compound  symmetry  method  remark  energy of mixing ΔE<sub>mix</sub> (reference states: AuPS<sub>2</sub> and AuPSe<sub>2</sub>, both in space group Pm) [meV per atom]
Au2P2Se3S  Cm  rVV10  doubtful: the cell and its end members may not have kept one structure  14.95